Calculated properties

* BaMg4Si2 in Cmmm: DFT (r2SCAN) bulk modulus 48 GPa
* LaTeI in Pnma, wavelength: 193, thickness: 2000, diameter: 50, bias: 3, gap: HSE06, bands: hse06: HSE06, with r²SCAN's spin-orbit correction calculated band gap in the photodiode 2.55 eV
* Ta2Nb3Mo2 in I4mm: DFT (r2SCAN) shear modulus 45 GPa, Young's modulus 127 GPa
* Tl2GeS3 in P-1: phonons at Γ and the response to a field (r²SCAN+rVV10) static permittivity, as AMSET was given it 20.2, polar phonon's effective energy 17 meV
* Sr5V3O13 in P63/m: r²SCAN, with HSE06's ε∞ highest vibration at Γ, with the longitudinal shift 916 cm⁻¹, width of negative permittivity between 770 and 1250 cm⁻¹ 74.8 cm⁻¹
* pyrochlore La2Hf2O7: Boltzmann equation in r²SCAN share of the lattice thermal conductivity that is tunnelling between modes at 300 K by the Boltzmann equation in r2SCAN 19.81 %, ratio of the best direction's lattice thermal conductivity to the worst's at 300 K by the Boltzmann equation in r2SCAN 1.00, lattice thermal conductivity in r2SCAN at 300 K in the worst direction 2.92 W/(m K), mean width of the phonons, as a share of their frequency, at 300 K by the Boltzmann equation in r2SCAN 4.09 %, mean lattice thermal conductivity at 300 K by the Boltzmann equation in r2SCAN 2.92 W/(m K)
* CdIn4P4Se in R3m: r²SCAN+rVV10 magnetic moment 0.00 μB/atom
* Cd2ZnSe3 in Imm2: derived from AMSET without the carriers' screening of phonons (r²SCAN's bands fitted to HSE06's, with spin-orbit coupling), and from the phonons' Boltzmann equation (r²SCAN+rVV10) peak figure of merit with electrons at 900 K for the lattice scaled from 300 K 0.281